Calculated properties

| crystal | space group | method | result |
|---|---|---|---|
| BaSrBe4As4 | Cmmm | DFT-r2SCAN | calculated density 4.85 g/cm³; ΔE vs. competing phases 4 meV atom⁻¹; cohesive energy E$_c$ 3.81 eV/atom |
| Cs$_2$CuF$_6$ | Fm-3m, No. 225 | DFT-PBE | calculated density 3.85 g/cm³; cohesive energy E$_c$ 3.32 eV/atom; DOS(E$_F$) 1.10 per eV per atom |
| GdPtCu2Zn2 | Amm2 | r2SCAN+rVV10 | calculated density 10.57 g/cm³; ΔE vs. competing phases 34 meV atom⁻¹; cohesive energy E$_c$ 4.17 eV/atom; DOS(E$_F$) 0.52 per eV per atom |
| Mn$_2$Fe$_2$Rh$_4$B | P4/mmm, No. 123 | DFT-r2SCAN | calculated density 9.03 g/cm³; cohesive energy E$_c$ 5.05 eV/atom; DOS(E$_F$) 0.39 per eV per atom |